First-principles data

Formula & System & Theory & Remark & Gallium-71 quadrupolar coupling C_Q [MHz] & EFG asymmetry parameter η \\
\hline
amorphous InGaZnO4 (cooled at 3 K/ps) & Ga atom (bonded to 4 O; 3.92 Å from the defect) at an O vacancy (charge 0; the missing O was bonded to 1 In, 1 Ga and 1 Zn; nearest metals In at 1.7 Å, Zn at 2.0 Å, Ga at 2.1 Å, Zn at 2.8 Å and Ga at 3.1 Å) & r2SCAN & such values missed their lab check; a learned potential made the glass; it may ionize in a larger cell & -17.1 & 0.30 \\